- cubic AuCu4In [F-43m], point defect Ge_In, 1 out of 4: DFT-LDA density of states within about 0.4 eV of the Fermi level 0.352 states/eV per atom